DFT results

| formula | symmetry | case | functional | remark | result |
|---|---|---|---|---|---|
| Fe4 Mn1 Pd2 Pt1 | #47 | 1 + 1 superlattice | GGA-PBEsol | doubtful | mean density of states in a window of roughly ±0.4 eV centred on EF 1.218 states/eV per atom |
| Li1 Mg1 | #187 | 3 + 3 superlattice | LAK | - | mean density of states in a window of roughly ±0.4 eV centred on EF 0.381 states/eV per atom |
| Co1 Ge2 Ni1 Si2 | #99 | 1 + 1 superlattice | revPBE | - | mean density of states in a window of roughly ±0.4 eV centred on EF 0.259 states/eV per atom |
| S2 Se2 Sn1 V1 | #6 | 1 + 1 superlattice | PBE+D3(BJ) | - | mean density of states in a window of roughly ±0.4 eV centred on EF 0.517 states/eV per atom; spin polarisation in the vicinity of the Fermi level 41.13 %; maximum atom-resolved spin moment 0.862 μB |